Computed values

With r2SCAN+rVV10, we obtain for a surface O atom (bonded to 2 Ti, and to Hf of the adsorbate; 1.0 Å below the adsorbate-free surface's top heavy atom; one of 2 alike) beside intact adsorbed Hf(NMe2)4 on hydroxylated anatase TiO2(001) slab with 4.7 terminally bound OH per nm² of surface (surface coverage 0.78 nm⁻²) (remark: the real surface's full reconstruction is left out; at best metastable, as a reacted form is lower) a minimum O–Ti bond length of 1.92 angstrom, a largest bond length d(O–Ti) of 1.98 angstrom and an O(surface)-Hf(adsorbate) bond distance of 2.22 angstrom.